Relaxed structures from a DFT study of N on O's site near the interface of amorphous HfO2 on amorphous InGaZn4O7

They can include metastable forms and reference structures, such as a clean host or a free molecule. Learned potentials proposed many of the starting structures, and made any amorphous part.

A periodic cell (Ga11Hf40In11NO156Zn44, charge +1), relaxed in r2SCAN:
263
Lattice="11 0 0 0 11 0 0 0 26.5684" pbc="T T T"
O 4.409 8.595 0.131
In 2.485 2.653 0.567
O 2.947 6.456 0.648
O 10.936 7.098 0.603
O 6.791 9.004 0.932
O 9.694 9.51 0.914
Zn 7.327 7.116 1.134
Zn 0.159 10.872 1.119
O 1.484 4.335 1.315
O 6.155 5.552 1.306
O 1.868 9.941 1.306
Zn 5.762 1.79 1.428
Zn 2.86 8.327 1.433
O 5.131 10.945 1.55
In 7.999 10.586 1.634
Zn 4.4 5.979 1.989
Zn 10.124 7.945 2.2
Zn 3.299 10.942 2.173
O 2.703 1.806 2.432
O 7.493 1.465 2.459
O 5.225 3.343 2.455
Zn 5.565 9.091 2.54
N 10.46 0.999 2.592
O 8.818 4.073 2.7
Zn 6.845 4.34 2.701
O 8.404 7.221 2.787
O 4.22 7.785 2.865
Ga 9.069 2.294 2.956
Zn 1.435 5.099 3.072
Zn 0.998 1.825 3.439
O 3.393 5.406 3.616
O 0.121 6.426 3.646
O 7.061 9.918 3.581
In 3.706 3.223 3.811
O 10.254 9.106 3.913
O 3.989 10.578 4.014
In 9 5.688 4.121
Zn 5.818 0.274 4.299
O 1.631 3.461 4.339
Zn 10.104 0.007 4.456
O 2.179 8.36 4.545
Zn 8.227 8.729 4.549
O 7.027 4.882 4.611
Ga 3.582 7.03 4.614
O 9.533 1.865 4.762
Ga 0.413 7.892 4.755
O 1.255 0.32 5.026
O 5.046 2.086 5.004
Ga 2.709 10.048 5.16
Zn 6.386 3.366 5.533
O 8.248 7.181 5.683
O 5.03 7.384 5.696
Zn 1.017 4.687 5.834
O 10.018 4.972 5.87
O 8.941 10.374 5.989
Zn 6.498 6.148 6.108
O 2.368 6.077 6.228
Zn 9.522 3.123 6.256
O 6.046 10.864 6.319
Ga 1.157 1.363 6.565
O 0.1 7.909 6.561
Zn 4.681 1.278 6.737
Zn 5.371 9.004 6.699
O 7.728 2.45 6.827
Ga 7.744 0.497 6.87
O 0.474 3.025 6.904
O 5.331 4.51 6.891
O 3.305 9.499 6.86
O 2.838 1.137 7.333
In 9.455 6.587 7.336
Zn 10.232 9.581 7.296
Zn 3.682 5.299 7.476
Zn 1.981 7.66 7.54
O 0.077 0.335 7.664
O 7.617 5.523 7.976
O 6.344 8.352 8.316
In 6.554 3.654 8.447
Ga 2.67 10.482 8.426
O 5.204 2.006 8.489
O 7.727 0.256 8.693
Zn 0.659 3.9 8.704
O 10.684 5.574 8.727
O 9.413 8.42 8.707
O 3.477 6.902 8.83
O 1.452 9.12 8.793
O 2.614 4.157 8.891
Zn 3.315 2.36 9.194
Ga 0.242 0.942 9.402
Zn 4.633 8.363 9.41
Zn 5.772 0.525 9.566
In 6.736 6.466 9.606
O 4.198 10.259 9.566
O 2.051 0.795 9.791
O 10.68 2.612 9.796
In 7.722 9.348 9.763
O 5.351 4.895 10.046
In 10.95 8.956 10.272
Zn 8.29 1.345 10.405
O 7.364 3.106 10.416
O 10.12 10.901 10.374
In 3.297 5.522 10.453
Ga 10.293 5.918 10.465
O 6.049 8.014 10.833
O 8.438 6.125 10.873
O 4.062 2.11 11.047
O 0.548 7.128 11.048
O 6.912 10.989 11.057
Zn 5.578 3.348 11.385
O 8.951 8.878 11.476
In 3.34 10.995 11.499
Zn 8.422 4.266 11.625
O 10.426 4.552 11.719
Zn 10.769 2.621 11.758
O 1.601 9.812 11.91
O 2.299 4.604 12.088
O 3.714 6.917 12.081
Zn 2.057 7.965 12.16
Zn 9.448 10.624 12.245
O 9.085 1.592 12.291
Zn 2.739 2.671 12.399
Zn 8.317 7.398 12.529
Ga 5.178 7.961 12.553
O 4.737 9.764 12.581
Zn 6.42 10.789 12.922
O 1.015 1.823 12.97
Zn 0.571 5.44 13.069
O 5.144 4.021 13.184
O 6.561 7.048 13.404
O 3.698 0.935 13.465
O 8.18 4.102 13.551
Zn 3.478 5.112 13.643
Zn 1.062 10.868 13.684
O 6.533 1.62 13.776
O 1.396 7.113 13.765
Ga 8.271 2.268 13.86
O 9.552 6.662 13.864
O 10.222 9.972 13.892
Zn 6.49 5.109 13.954
Zn 10.746 8.114 14.328
O 7.186 9.604 14.289
O 2.954 3.197 14.381
O 10.934 4.26 14.628
Zn 4.095 10.264 14.574
Hf 4.81 2.25 14.698
O 4.533 8.224 14.712
O 2.198 9.733 14.873
Hf 1.134 2.684 14.988
O 9.315 1.526 15.185
Hf 9.271 5.246 15.315
Hf 2.593 7.714 15.398
Hf 8.764 10.323 15.397
O 3.104 5.755 15.472
Hf 6.534 7.858 15.525
O 0.977 0.854 15.626
O 7.256 5.897 15.6
O 4.771 0.676 16.01
O 5.087 3.757 16.075
O 0.653 7.949 16.144
O 8.486 8.341 16.123
O 8.182 3.755 16.224
O 7.54 0.459 16.562
O 10.261 9.985 16.675
O 1.848 3.305 16.802
Hf 1.329 10.248 16.869
O 5.385 6.561 17.023
O 5.893 9.099 17.026
O 9.807 5.997 17.092
Hf 8.729 2.072 17.224
Hf 3.38 4.65 17.182
O 2.925 8.746 17.167
Hf 6.602 4.724 17.381
Hf 10.133 7.984 17.496
Hf 5.839 0.069 17.677
O 1.964 0.653 18.105
O 10.243 3.486 18.076
Hf 4.488 7.921 18.19
O 10.151 1 18.29
O 7.256 2.872 18.345
O 2.988 6.241 18.41
Hf 0.92 2.269 18.493
O 4.899 4.285 18.535
O 0.428 9.292 18.652
O 7.701 5.834 18.757
O 8.789 8.643 18.948
O 7.484 0.281 19.03
O 4.701 9.882 18.977
O 5.09 1.487 19.221
O 2.315 3.791 19.198
Hf 9.592 5.107 19.191
O 0.207 6.704 19.263
Hf 9.331 10.601 19.606
O 5.611 7.415 19.861
Hf 4.18 3.229 20.117
Hf 1.808 5.623 20.148
Hf 7.214 2.003 20.318
Hf 7.659 7.643 20.29
O 8.664 3.63 20.416
Hf 1.085 8.801 20.436
O 0.603 1.94 20.472
Hf 4.367 10.975 20.584
O 2.408 10.301 20.703
O 10.943 4.637 20.771
O 2.679 7.505 20.785
O 8.983 1.143 20.866
O 8.95 6.361 20.993
O 5.912 3.431 21.111
O 10.861 10.339 21.071
O 3.344 1.671 21.212
O 3.454 4.834 21.313
O 8.343 9.52 21.302
O 6.176 0.532 21.45
Hf 10.057 2.757 21.581
Hf 4.69 7.376 21.72
Hf 1.551 0.774 21.891
O 4.775 9.436 21.883
O 10.981 7.907 22.043
O 6.746 7.944 22.177
O 1.358 5.812 22.413
Hf 10.169 5.902 22.542
O 7.832 2.539 22.749
O 5.728 5.884 22.664
Hf 6.686 10 22.658
O 1.47 2.97 22.758
Hf 9.988 9.866 22.938
O 10.784 1.081 23.044
Hf 6.483 4.061 22.99
O 1.374 9.7 23.117
O 10.212 3.933 23.25
Hf 2.713 4.389 23.227
O 3.624 7.471 23.432
O 4.573 3.421 23.545
O 8.23 5.46 23.544
Hf 1.579 7.64 23.463
O 8.315 10.859 23.602
O 2.506 0.812 23.758
O 8.905 8.244 23.803
Hf 7.11 7.098 24.137
O 5.754 0.619 24.219
O 10.968 6.771 24.518
O 6.139 8.94 24.511
Hf 7.754 1.488 24.641
Hf 4.115 1.72 24.627
Hf 0.363 2.49 24.581
O 2.422 5.736 24.799
O 7.004 3.494 25.046
Zn 9.01 4.183 24.965
O 10.701 9.831 24.95
O 2.358 3.108 25.102
Hf 1.797 10.406 25.115
O 9.473 2.122 25.279
O 5.595 6.112 25.265
O 2.099 8.407 25.32
Hf 3.906 7.147 25.474
O 10.88 4.215 25.696
Hf 9.851 8.137 25.711
O 3.688 0.03 25.805
O 8.177 7.044 25.949
Hf 5.571 10.158 26.102
O 0.994 1.084 26.192
Zn 5.786 4.384 26.3
O 7.199 0.49 26.386
O 4.618 2.647 26.445
Hf 1.058 5.657 26.369

A periodic cell (Ga11Hf40In11NO156Zn44, charge -1), relaxed in r2SCAN:
263
Lattice="11 0 0 0 11 0 0 0 26.5684" pbc="T T T"
O 4.477 8.54 0.113
In 2.463 2.631 0.587
O 2.95 6.4 0.614
O 10.918 6.985 0.612
O 9.704 9.377 0.864
O 6.829 9.078 0.976
O 1.865 9.928 1.117
Zn 0.105 10.867 1.128
Zn 7.277 7.153 1.151
O 1.442 4.307 1.287
O 6.117 5.556 1.302
Zn 2.881 8.322 1.37
Zn 5.704 1.754 1.455
O 5.014 10.931 1.529
In 8.118 10.63 1.737
Zn 4.354 5.929 2.001
Zn 10.1 7.875 2.206
Zn 3.196 10.938 2.199
O 5.038 3.36 2.384
N 10.068 0.786 2.484
O 2.447 1.744 2.454
Zn 5.533 9.133 2.561
O 8.687 3.998 2.688
Zn 6.719 4.298 2.709
O 7.213 1.44 2.825
O 8.369 7.145 2.791
O 4.187 7.784 2.826
Zn 1.382 5.072 3.041
Ga 8.926 2.23 3.07
Zn 0.668 1.813 3.497
O 3.33 5.406 3.622
O 7.056 9.855 3.591
O 0.089 6.357 3.672
In 3.554 3.163 3.787
O 10.215 8.978 3.928
O 3.998 10.595 4.007
In 8.955 5.603 4.114
Zn 5.892 0.393 4.194
O 1.522 3.466 4.319
Zn 10.032 10.932 4.386
O 2.148 8.366 4.534
Zn 8.201 8.607 4.455
O 6.948 4.884 4.594
Ga 3.548 7.045 4.576
O 9.826 2.053 4.734
Ga 0.394 7.835 4.769
O 1.233 0.304 5.015
O 4.93 2.155 5.016
Ga 2.697 10.062 5.143
Zn 6.29 3.395 5.547
O 8.195 7.153 5.701
O 4.989 7.416 5.659
Zn 0.978 4.689 5.819
O 9.987 5.008 5.904
O 8.916 10.464 5.985
Zn 6.451 6.177 6.078
O 2.323 6.086 6.243
Zn 9.509 3.147 6.269
O 6.014 10.912 6.263
Ga 1.108 1.371 6.535
O 0.081 7.926 6.579
Zn 5.364 9.047 6.638
Zn 4.629 1.269 6.712
O 7.682 2.476 6.803
Ga 7.696 0.531 6.861
O 0.487 3.044 6.945
O 5.33 4.584 6.929
O 3.284 9.516 6.852
Zn 10.17 9.612 7.242
O 2.797 1.149 7.33
In 9.438 6.596 7.337
Zn 3.647 5.319 7.475
Zn 1.957 7.673 7.542
O 0.092 0.319 7.678
O 7.651 5.503 8.033
O 6.323 8.377 8.276
In 6.553 3.659 8.444
Ga 2.647 10.503 8.419
O 5.179 2.029 8.465
O 7.69 0.282 8.687
Zn 0.655 3.929 8.714
O 10.7 5.619 8.747
O 9.386 8.453 8.693
O 3.47 6.913 8.828
O 1.476 9.113 8.832
O 2.612 4.178 8.917
Zn 3.302 2.373 9.188
Ga 0.242 0.966 9.399
Zn 4.622 8.387 9.362
Zn 5.751 0.556 9.557
In 6.738 6.473 9.605
O 4.188 10.282 9.557
In 7.689 9.369 9.747
O 2.045 0.817 9.803
O 10.665 2.631 9.799
O 5.354 4.912 10.073
In 10.92 8.97 10.24
Zn 8.28 1.355 10.407
O 7.362 3.116 10.424
O 10.112 10.923 10.368
In 3.307 5.544 10.46
Ga 10.289 5.941 10.481
O 6.052 8.034 10.797
O 8.435 6.142 10.897
O 4.069 2.125 11.046
O 6.894 0.014 11.055
O 0.511 7.173 11.091
Zn 5.577 3.364 11.396
In 3.354 0.013 11.511
O 8.926 8.899 11.462
Zn 8.425 4.278 11.627
O 10.434 4.571 11.726
Zn 10.771 2.636 11.758
O 1.611 9.852 11.936
O 2.313 4.639 12.108
O 3.71 6.958 12.056
Zn 2.055 8.003 12.169
Zn 9.447 10.636 12.234
O 9.086 1.607 12.294
Zn 2.744 2.695 12.39
Zn 8.335 7.418 12.544
Ga 5.189 7.972 12.514
O 4.739 9.756 12.575
Zn 6.4 10.806 12.92
O 1.03 1.852 12.958
Zn 0.591 5.461 13.071
O 5.162 4.038 13.203
O 6.557 7.064 13.392
O 3.75 0.94 13.478
O 8.197 4.121 13.556
Zn 3.487 5.111 13.677
Zn 1.073 10.88 13.689
O 6.549 1.631 13.788
O 1.417 7.132 13.78
Ga 8.281 2.29 13.865
O 9.552 6.686 13.901
O 10.226 9.978 13.87
Zn 6.511 5.123 13.973
Zn 10.77 8.132 14.342
O 7.193 9.619 14.275
O 2.969 3.206 14.382
O 10.944 4.289 14.623
Zn 4.098 10.268 14.599
Hf 4.819 2.245 14.704
O 4.533 8.229 14.752
O 2.204 9.733 14.903
Hf 1.145 2.71 14.988
O 9.322 1.541 15.185
Hf 9.293 5.258 15.35
Hf 2.596 7.718 15.437
Hf 8.768 10.362 15.372
O 3.126 5.764 15.497
Hf 6.527 7.878 15.514
O 0.993 0.865 15.578
O 7.288 5.929 15.601
O 4.792 0.704 16.052
O 5.113 3.763 16.102
O 8.477 8.387 16.137
O 8.168 3.769 16.225
O 0.658 7.942 16.17
O 7.555 0.469 16.57
O 10.278 10.019 16.616
O 1.859 3.336 16.779
Hf 1.336 10.291 16.869
O 5.435 6.582 17.033
O 5.905 9.126 17.012
O 9.829 6.05 17.128
Hf 3.438 4.62 17.198
O 2.922 8.763 17.215
Hf 8.749 2.088 17.252
Hf 6.641 4.747 17.417
Hf 10.096 8.071 17.466
Hf 5.877 0.095 17.695
O 10.262 3.506 17.918
O 1.972 0.726 18.05
Hf 4.527 7.943 18.187
O 10.176 1.042 18.312
O 7.307 2.918 18.398
O 3.037 6.239 18.401
Hf 0.938 2.334 18.506
O 4.976 4.312 18.574
O 0.364 9.386 18.651
O 7.749 5.866 18.806
O 8.786 8.674 18.978
O 4.773 9.878 18.988
O 7.561 0.356 19.055
O 2.49 3.746 19.111
O 5.089 1.476 19.215
Hf 9.692 5.09 19.165
O 0.314 6.817 19.375
Hf 9.41 10.645 19.635
O 5.653 7.424 19.851
Hf 4.248 3.182 20.122
Hf 1.895 5.589 20.11
O 0.232 4.365 20.335
Hf 7.711 7.582 20.279
Hf 7.329 2.038 20.403
O 8.806 3.641 20.399
Hf 1.086 8.71 20.382
O 0.755 1.8 20.451
Hf 4.409 10.956 20.596
O 2.459 10.234 20.651
O 2.733 7.488 20.814
O 9.103 1.181 20.924
O 9.076 6.348 21.002
O 5.968 3.455 21.113
O 10.938 10.293 21.084
O 3.416 1.619 21.309
O 3.429 4.767 21.325
O 6.241 0.514 21.432
O 8.421 9.54 21.358
Hf 10.287 2.811 21.52
Hf 4.724 7.392 21.708
Hf 1.611 0.647 21.91
O 4.815 9.445 21.912
O 0.033 7.978 22.096
O 6.794 7.941 22.165
O 1.272 5.8 22.357
O 5.732 5.881 22.608
O 1.351 2.961 22.725
Hf 6.734 9.997 22.656
O 7.71 2.485 22.78
Hf 10.03 6.136 22.776
Hf 10.016 9.854 22.921
O 10.809 1.001 23.023
Hf 6.43 4.048 23.05
O 10.144 4.114 23.042
Hf 2.631 4.362 23.2
O 1.552 9.69 23.156
O 3.692 7.484 23.44
Hf 1.655 7.625 23.446
O 4.523 3.403 23.529
O 8.143 5.415 23.651
O 9.003 8.012 23.715
O 8.333 10.766 23.709
O 2.377 0.899 23.864
O 5.78 0.612 24.24
Hf 7.073 7.094 24.153
O 6.207 8.949 24.523
Hf 4.099 1.704 24.63
Hf 0.45 2.325 24.589
O 0.047 6.759 24.58
Hf 7.727 1.468 24.657
O 2.441 5.736 24.728
Zn 9.079 4.083 24.854
O 10.727 9.742 24.906
O 2.379 3.133 25.1
O 6.959 3.426 25.085
O 9.5 2.114 25.174
O 5.598 6.037 25.223
Hf 1.838 10.336 25.203
O 2.126 8.326 25.342
Hf 3.928 7.1 25.475
O 10.953 4.15 25.556
O 3.736 10.941 25.722
Hf 9.866 8.096 25.76
O 8.132 7.105 25.957
O 1.004 1.058 26.189
Hf 5.627 10.15 26.153
Zn 5.801 4.35 26.338
Hf 1.073 5.611 26.312
O 4.57 2.58 26.443
O 7.195 0.59 26.515

A periodic cell (Ga11Hf40In11NO156Zn44, charge -1), relaxed in r2SCAN:
263
Lattice="11 0 0 0 11 0 0 0 26.5684" pbc="T T T"
O 4.465 8.537 0.041
O 10.943 6.887 0.55
O 3.031 6.385 0.667
O 9.823 9.256 0.705
O 6.843 9.016 0.889
In 3.032 2.983 1.009
Zn 7.315 7.086 1.102
Zn 0.138 10.864 1.099
Zn 6.013 1.645 1.246
O 6.224 5.476 1.329
Zn 2.932 8.329 1.348
O 1.89 9.913 1.284
O 1.497 4.36 1.495
In 8.246 10.441 1.546
O 5.051 10.958 1.491
Zn 4.4 5.828 2.065
Zn 3.219 0.012 2.209
Zn 10.204 7.844 2.153
N 9.811 0.689 2.317
O 4.561 3.724 2.328
Zn 5.591 9.247 2.514
O 2.443 1.781 2.621
O 8.802 4.085 2.597
Zn 6.715 4.111 2.671
O 8.402 7.24 2.743
O 4.326 7.823 2.758
O 7.017 2.004 2.893
Ga 8.956 2.291 2.882
Zn 1.421 5.226 3.195
O 7.145 10.042 3.487
Zn 0.792 1.945 3.672
O 0.073 6.496 3.662
O 3.304 5.607 3.829
O 10.237 9.066 3.879
In 8.924 5.649 4.044
O 4.092 10.581 3.981
In 3.54 3.356 4.067
Zn 5.897 0.506 4.158
Zn 8.204 8.642 4.327
Zn 9.921 10.996 4.252
O 9.963 2.125 4.525
O 1.536 3.62 4.489
O 6.906 4.893 4.506
Ga 3.696 7.302 4.465
O 2.198 8.458 4.623
Ga 0.412 7.954 4.772
O 1.319 0.412 5.056
O 4.932 2.204 5.057
Ga 2.766 10.18 5.15
Zn 6.351 3.415 5.545
O 8.145 7.212 5.632
O 5.02 7.53 5.69
O 9.898 5.031 5.859
Zn 0.868 4.744 5.968
Zn 6.422 6.204 6.008
O 8.989 10.623 5.974
Zn 9.517 3.128 6.142
O 6.076 10.98 6.219
Ga 1.132 1.405 6.608
O 2.13 6.029 6.57
O 0.003 7.972 6.56
Zn 4.627 1.238 6.74
Zn 5.418 9.142 6.683
O 7.724 2.522 6.755
O 3.447 9.808 6.849
Ga 7.718 0.592 6.87
O 5.325 4.625 6.9
O 0.362 3.019 6.992
Zn 10.145 9.658 7.219
In 9.382 6.636 7.291
O 2.807 1.316 7.427
Zn 3.649 5.327 7.511
O 0.214 0.255 7.735
Zn 1.756 7.499 7.748
O 7.626 5.554 8.024
O 6.336 8.434 8.315
In 6.56 3.7 8.435
Ga 2.648 10.524 8.433
O 5.235 2.049 8.46
O 7.718 0.319 8.69
Zn 0.641 3.952 8.738
O 10.684 5.662 8.715
O 9.39 8.492 8.685
O 3.523 6.902 8.912
O 1.541 9.064 8.852
O 2.592 4.169 8.975
Zn 3.317 2.378 9.19
Ga 0.253 0.97 9.436
Zn 4.616 8.415 9.392
Zn 5.756 0.591 9.589
In 6.713 6.502 9.612
O 4.202 10.306 9.58
O 10.667 2.631 9.822
In 7.704 9.396 9.753
O 2.043 0.777 9.852
O 5.375 4.897 10.072
In 10.935 8.984 10.239
Zn 8.305 1.369 10.402
O 7.382 3.121 10.412
O 10.112 10.922 10.383
In 3.328 5.513 10.493
Ga 10.271 5.955 10.461
O 6.033 8.033 10.835
O 8.423 6.146 10.886
O 4.085 2.107 11.034
O 6.912 0.019 11.061
O 0.517 7.169 11.056
Zn 5.595 3.336 11.377
O 8.929 8.896 11.467
In 3.347 10.989 11.513
Zn 8.421 4.285 11.623
O 10.424 4.58 11.71
Zn 10.77 2.645 11.779
O 1.6 9.812 11.933
O 2.293 4.597 12.113
O 3.708 6.897 12.135
Zn 2.048 7.962 12.162
Zn 9.439 10.629 12.249
O 9.093 1.598 12.302
Zn 2.752 2.663 12.396
Zn 8.313 7.418 12.533
Ga 5.175 7.955 12.556
O 4.732 9.748 12.595
Zn 6.411 10.777 12.921
O 1.022 1.828 12.968
Zn 0.586 5.431 13.068
O 5.147 4.001 13.18
O 6.558 7.036 13.402
O 3.72 0.939 13.459
O 8.184 4.096 13.55
Zn 3.488 5.107 13.643
Zn 1.065 10.853 13.679
O 6.548 1.605 13.787
O 1.392 7.108 13.774
Ga 8.279 2.263 13.87
Zn 6.486 5.096 13.949
O 9.541 6.664 13.87
O 10.217 9.96 13.888
Zn 10.749 8.105 14.334
O 7.184 9.589 14.283
O 2.955 3.191 14.409
O 10.936 4.252 14.62
Zn 4.093 10.255 14.594
Hf 4.811 2.224 14.685
O 4.532 8.201 14.735
O 2.199 9.711 14.881
Hf 1.136 2.671 14.988
O 9.326 1.518 15.193
Hf 9.271 5.236 15.308
Hf 2.595 7.699 15.412
Hf 8.762 10.303 15.393
O 3.112 5.74 15.462
Hf 6.522 7.837 15.527
O 0.983 0.829 15.593
O 7.255 5.876 15.594
O 4.779 0.672 16.027
O 5.105 3.745 16.06
O 8.478 8.326 16.12
O 8.191 3.737 16.227
O 0.656 7.93 16.154
O 7.551 0.444 16.564
O 10.256 9.971 16.666
O 1.835 3.278 16.813
Hf 1.315 10.239 16.857
O 5.405 6.554 17.026
O 5.888 9.087 17.02
Hf 3.389 4.6 17.144
O 9.797 5.987 17.083
Hf 8.747 2.055 17.236
O 2.914 8.745 17.185
Hf 6.611 4.702 17.376
Hf 10.126 7.97 17.489
Hf 5.855 0.049 17.678
O 1.945 0.656 18.08
O 10.267 3.479 18.052
Hf 4.479 7.9 18.194
O 10.158 1.003 18.328
O 2.983 6.2 18.329
O 7.268 2.851 18.351
Hf 0.92 2.263 18.529
O 4.907 4.254 18.516
O 0.387 9.303 18.664
O 7.706 5.804 18.757
O 8.771 8.625 18.932
O 7.506 0.264 19.033
O 4.742 9.852 18.991
O 5.099 1.459 19.22
O 2.34 3.761 19.202
Hf 9.607 5.072 19.188
O 0.22 6.694 19.226
Hf 9.361 10.571 19.596
O 5.617 7.36 19.831
Hf 4.208 3.203 20.102
Hf 1.827 5.628 20.085
Hf 7.244 1.966 20.339
Hf 7.662 7.593 20.263
O 8.693 3.579 20.41
Hf 1.131 8.806 20.417
O 0.673 1.952 20.537
O 2.746 7.524 20.627
O 2.422 10.332 20.594
Hf 4.388 10.95 20.588
O 10.986 4.606 20.728
O 8.999 1.079 20.895
O 8.983 6.34 20.957
O 5.925 3.387 21.118
O 10.896 10.332 21.074
O 3.382 1.655 21.246
O 3.54 4.911 21.212
O 8.352 9.476 21.295
O 6.191 0.492 21.465
Hf 10.072 2.697 21.605
Hf 4.685 7.328 21.683
Hf 1.607 0.715 21.922
O 4.748 9.4 21.897
O 10.995 7.95 22.02
O 6.723 7.91 22.126
O 1.406 5.871 22.319
Hf 10.215 5.851 22.509
O 5.735 5.832 22.618
O 7.838 2.475 22.728
Hf 6.676 9.948 22.667
Hf 9.924 9.791 22.862
O 10.853 1.085 23.016
O 1.67 3.082 23.012
Hf 6.521 4.028 23
O 1.713 9.668 23.014
Hf 2.866 4.543 23.143
O 10.261 3.927 23.19
O 3.567 7.244 23.378
O 8.228 5.393 23.478
Hf 1.535 7.671 23.47
O 4.603 3.413 23.616
O 8.313 10.787 23.636
O 8.873 8.14 23.726
O 2.443 0.881 23.831
Hf 7.123 7.035 24.084
O 5.782 0.602 24.308
O 10.976 6.605 24.42
O 6.163 8.898 24.475
Hf 7.78 1.468 24.634
Hf 4.073 1.747 24.737
Hf 0.529 2.325 24.712
O 10.854 9.467 24.658
Zn 9.13 4.104 24.897
O 2.49 5.533 24.875
O 7.121 3.481 25.017
Hf 1.878 10.315 25.099
O 9.526 2.061 25.191
O 5.622 6.046 25.218
O 2.135 8.272 25.328
Hf 3.911 7.038 25.466
O 2.446 2.817 25.607
Hf 9.888 7.949 25.642
O 10.951 4.068 25.715
O 3.723 10.95 25.758
O 8.165 6.941 25.9
O 0.758 0.708 25.981
Hf 5.606 10.12 26.083
Zn 5.977 4.399 26.289
Hf 1.123 5.471 26.438
O 7.248 0.562 26.508
O 4.927 2.615 26.478
